Simulation summary

compound	symmetry	theory	total magnetic moment per atom [Bohr magnetons per atom]
ZnRh₃	Pm-3m	PBE	0.00